First-principles data

At the HISS level, the oxygen-vacancy–sulfur complex near the interface of a-Al2O3-capped β-Ga2O3(-201) (in the amorphous Al2O3, 1.1 Å away from interface 1) (remark: one site in one model; a lower structure may be missing; the passivant doesn't stay bonded at the defect; includes a wider rearrangement of the stack; its depth differs with its charge; not checked against measurements) shows a passivation reaction energy (negative if exothermic) exchanging atoms with orthorhombic S8 (Fermi level at mid-gap of β-Ga2O3) of 0.46 eV and a passivation reaction energy (negative if exothermic) from H2S, releasing H2 (Fermi level at mid-gap of β-Ga2O3) of 0.96 eV.
At the DFT-r2SCAN level, O-deficient site (V_O) with added S close to the a-HfO2/a-In2O3 interface (in the amorphous HfO2, 0.0 Å away from interface 1) (remark: one site in one model; a lower state of another sort isn't counted; a lower structure may be missing; the defect moves or rebonds away from this site; includes a wider rearrangement of the stack; an unsure charge correction; its depth differs with its charge; not checked against measurements) shows a passivation reaction energy (negative if exothermic) exchanging atoms with orthorhombic S8 (Fermi level at mid-gap of amorphous In2O3) of -0.88 eV and a passivation reaction energy (negative if exothermic) from H2S, releasing H2 (Fermi level at mid-gap of amorphous In2O3) of -0.60 eV.
At the DFT-r2SCAN level, an O vacancy with added S near the interface of Si4O5N2 on Si(001) (0.3 Å into the amorphous Si4O5N2 from interface 1) (remark: one site in one model; not checked against measurements) shows a passivation reaction energy (negative if exothermic) exchanging atoms with orthorhombic S8 (Fermi level at mid-gap of Si) of -0.99 eV and a passivation reaction energy (negative if exothermic) from H2S, releasing H2 (Fermi level at mid-gap of Si) of -0.71 eV.
At the DFT-HSE06 level, O-deficient site (V_O) with added S close to the a-SiO2/a-InGaZnO4 interface (in the amorphous InGaZnO4, 0.8 Å away from interface 1) (remark: one site in one model; a lower structure may be missing; the passivant doesn't stay bonded at the defect; includes a wider rearrangement of the stack; an unsure charge correction; its depth differs with its charge; not checked against measurements) shows a passivation reaction energy (negative if exothermic) exchanging atoms with orthorhombic S8 (Fermi level at mid-gap of amorphous InGaZnO4) of -3.66 eV and a passivation reaction energy (negative if exothermic) from H2S, releasing H2 (Fermi level at mid-gap of amorphous InGaZnO4) of -3.23 eV.